Calculated properties

rutile GeO2 (P42/mnm) with F on 3.12% of the O sites (2.2×10²¹ cm⁻³) (periodic array of neutral dopants, at the undoped r2SCAN lattice, no spin-orbit coupling) was studied in HSE06 on r2SCAN geometries (remark: this method missed its lab check), where its calculated carrier-induced bandgap shift at matched electron density (undoped host, uniform neutralising background) equals -0.178 eV, its increase in the absorption threshold energy on adding the same number of electrons to the undoped host in jellium equals 1.782 eV, its optical effective mass of the undoped host with the same number of electrons added in a jellium background equals 0.510 m_e and its unscreened plasma energy ħω_p of the undoped host at the same electron density in jellium equals 2.46 eV. Within HSE06 on r2SCAN geometries, BP:S (F-43m, [S] = 1.3×10²¹ cm⁻³, 3.12% of the P sublattice) (periodically repeated neutral dopants, lattice constants fixed at the undoped r2SCAN values, no SOC) (remark: this method missed its lab check) is found to have a calculated carrier-induced bandgap shift at matched electron density (undoped host, uniform neutralising background) of -0.033 eV, an optical effective mass of the undoped host with the same number of electrons added in a jellium background of 0.407 m_e and an unscreened plasma energy ħω_p of the undoped host at the same electron density in jellium of 2.13 eV.